DFT results

[r²SCAN] NSi3Ta5 (No. 193), neutral tantalum-site vacancy (17-fold site), 36-atom cell: density of states within about 0.4 eV of the Fermi level = 0.392 states/eV per atom
[GGA-PBEsol] AlCo6Ge (No. 123): density of states within about 0.4 eV of the Fermi level = 1.210 states/eV per atom, spin polarisation near the Fermi level = -64.03 %, largest spin moment on one atom = 1.635 μB
[r2SCAN+SOC] FeNb4P (No. 124), zirconium substituting for niobium, 1 in 16: density of states within about 0.4 eV of the Fermi level = 0.885 states/eV per atom
[SCAN] V2WB6 (P6/mmm): density of states within about 0.4 eV of the Fermi level = 0.404 states/eV per atom
[OFR2] Hf2S4TaTe2 (No. 156): density of states within about 0.4 eV of the Fermi level = 0.374 states/eV per atom
[HSE06] NbO8Sr6 (No. 225), neutral oxygen-site vacancy (6-fold site), 30-atom cell (remark: doubtful: the run may have ended in a false, metastable or unconverged electronic or spin state): density of states within about 0.4 eV of the Fermi level = 0.342 states/eV per atom
[TM] MgNiY2 (No. 123), aluminum substituting for nickel, 25% Al: density of states within about 0.4 eV of the Fermi level = 0.814 states/eV per atom
[HSE06] Ga4LaPt6 (No. 187), silicon substituting for gallium (9-fold site), 1 in 12: density of states within about 0.4 eV of the Fermi level = 0.343 states/eV per atom